With PBEsol + Boltzmann transport with a constant mean free path, we obtain for cubic Mg4Ir7As6 (Im-3m) (cell and coordinates from the r²SCAN meta-GGA) (remark: the same calculation in r2SCAN missed its lab check) a Hall carrier density at 295 K from the absolute value of the average Hall coefficient of 6.45 ×10²² cm⁻³ and a carrier Hall mobility normalised to a mean free path of 1 nm at 295 K of 0.397 cm²/(V s).
With detailed balance with unit sticking on optB88-vdW//rev-vdW-DF2, we obtain for the adsorbed TaCl5 species on the N-terminated (10-11) facet of ε-phase TaN (remark: the same calculation in rev-vdW-DF2 missed its lab check on binding energies) a log10 of the desorption rate constant in s⁻¹ at 200 °C of -26.9, a log10 of the desorption rate constant in s⁻¹ at 300 °C of -19.2 and a log10 of the desorption rate constant in s⁻¹ at 400 °C of -13.8.
With LAK on r2SCAN geometries, we obtain for a Zn atom (bonded to 5 O; 3.28 Å from the defect) at an O vacancy holding one H (charge -1; as H on metal; the missing O was bonded to 1 Ga and 3 Zn; nearest metals Ga at 1.8 Å, Zn at 1.9 Å, Zn at 2.2 Å, Zn at 2.6 Å and Zn at 3.3 Å) in a-In–Ga–Zn–O with cation ratio In:Ga:Zn = 1:3:6 (remark: such values missed their lab check; a learned potential made the glass; metals trap two of the electrons, and in HSE06 such forms are almost never as stable as charge +1) a zinc-67 quadrupolar coupling C_Q of 15.5 MHz.
With DFT-HSE06, we obtain for a vacancy of Si in zinc-blende SiGe (F-43m) (an ordered alloy, charge -3, spin 1/2, about C2v symmetry, nucleus: Ge with 4 Si at 2.40 to 2.41 Å, 4.16 Å from the atom with the most spin, mean of 4 alike) (remark: the isotropic part lacks core polarization) a ⁷³Ge Fermi contact hyperfine interaction of -6.37 MHz and an anisotropic ⁷³Ge hyperfine coupling constant b (A∥ = a + 2b) of -1.01 MHz.
With RPBE, we obtain for a single Cu adatom at a B-type step on Cu(111) with In in every other edge site (remark: the same calculation in r2SCAN+rVV10 missed its lab check on metal adatoms; the adatom is metastable, as it's lower once it enters or rearranges the surface; the added element's arrangement is assumed) an E_ads at the step foot (vs. free atom, negative = bound) of -2.774 eV.
With DFT-HSE06, we obtain for Sn on Si's site next to interstitial Fe in diamond cubic Si (Fd-3m) (charge +1, spin 3/2, about C2v symmetry, nucleus: Si with 4 Si at 2.34 to 2.36 Å, 4.55 Å from the atom with the most spin, mean of 4 alike) a N↑ − N↓ in the atom's Voronoi cell of 0.006 electrons, an atomic s spin population ρs (PAW sphere) of 0.001 electrons and a site-projected net spin of p character (PAW sphere) of 0.003 electrons.
Calculations on the gas-phase reaction RhCp(C2H4)2 → Rh(C2H4)2 + Cp with a collision-limit estimate on PBE0-D3(BJ) (remark: not checked against measurements) yield a log10 of an upper bound on the high-pressure rate constant in s⁻¹ at 200 °C of -16.4, a log10 of an upper bound on the high-pressure rate constant in s⁻¹ at 300 °C of -10.1 and a log10 of an upper bound on the high-pressure rate constant in s⁻¹ at 400 °C of -5.6.
Calculations on P on C's site in 3C-SiC (F-43m) (charge +1, no free-carrier scattering, 1e20 defects/cm³) with PBEsol (partly with r2SCAN force constants) + T-matrix and Boltzmann transport (remark: the same calculation in r2SCAN missed its lab check on dopants that give free carriers; the defect's scattering is probably a little low; may not be converged in the phonon mesh) yield a lattice thermal conductivity κL at 300 K including only the force-constant perturbation of the defect of 353 W/m·K.
Calculations on the (2 4 3) surface plane of scandium trialuminide (Al3Sc) (L12 structure, unreconstructed, vicinal to (111), lowest-energy edge termination in PBEsol at midway chemical potentials, whose least coordinated atom is Sc with 6 neighbours, with 0.33 more Sc atoms per period than the crystal and its terraces would have) with RPBE on rescaled PBEsol geometries (remark: not checked against measurements) yield a work function Φ of 3.64 eV.
With PW6B95-D3(BJ)//ωB97X-D3(BJ), we obtain for the gas-phase reaction HfCpCl3 + SiCl(OSiH3)3 → HfCl4 + Si(OSiH3)3(cyclo[CHCHCHCHCH]) (second reactant: a molecular model of a chloride; surface modeled: silica) (remark: not checked against measurements) a molar reaction enthalpy ΔrH at T = 298 K of 91.4 kJ mol⁻¹.
With HSE06 ΔSCF on r2SCAN geometries, we obtain for an O atom (neighbours Zn at 1.92 Å (which has 5 O), Zn at 1.93 Å (4 O), Zn at 1.95 Å (4 O), Zn at 2.06 Å (5 O)) in amorphous indium-zinc oxide (1:5 In:Zn) (pristine structure from quench run 1) (remark: not checked against measurements; a learned potential made the glass) a XPS chemical shift ΔEb of the O 1s level relative to its mean in the defect-free film of -0.58 eV.
With rev-vdW-DF2, we obtain for a bilayer van der Waals heterostructure of HfSe2 on ZrSe2 with parallel AbC AbC stacking (bottom-up stacking notation, uppercase anions, strained into a commensurate 1×1 cell) (remark: not checked against measurements) a potential step (top vacuum minus bottom vacuum) of 53.0 mV, a frequency of the shearing vibration between rigid layers of 17.0 cm^-1 and a wavenumber of the rigid-layer breathing mode of 31.4 cm^-1.
Calculations on the reaction Zn* + 2 F* + 2 Sn(acac)2(g) → Zn(acac)2(g) + 2 SnF(acac)(g) at the added Zn atom (originally bonded to 5 F) on (110) surface of ZnF2 with one extra ZnF2 unit (cell area 1.65 nm²) with HSE06-D3(BJ)//r2SCAN+rVV10 (remark: r2SCAN+rVV10 missed its lab check on which materials etch) yield an overall reaction energy, normalized per atom removed of 0.60 eV.
Calculations on Sc interstitial in a-Al2O3 (q = +3, midgap Fermi level, mean over the most stable site in each supercell) with r2SCAN+rVV10 on r2SCAN geometries (remark: not checked against measurements; a learned potential made the glass) yield a solution energy with respect to elemental bulk Sc of -3.63 eV and an E_sol (ref. free Sc atom) of -7.82 eV.
With r2SCAN+rVV10, we obtain for SiH4 adsorbate on a clean In0.5Ga0.5As(110) substrate (coverage 0.69 × 10¹⁴ cm⁻², molecular state) (remark: the alloy is an ordered stand-in) a closest bonding distance of adsorbate H to surface In of 2.38 Å and a largest change in Si-H bond length on adsorption of 0.022 Å.
With r2SCAN + Landauer transport, we obtain for the Σ43 (556)[1-10] symmetric tilt grain boundary in bcc Nb (remark: this method missed its lab check; a lower structure may exist; may not be converged) an ASR (area-specific resistance) of 0.472 fΩ m², a mean probability of electron backscattering at the interface of 47.0 % and a ballistic Landauer conductance per unit area of 0.9942 ×10¹⁵ S/m².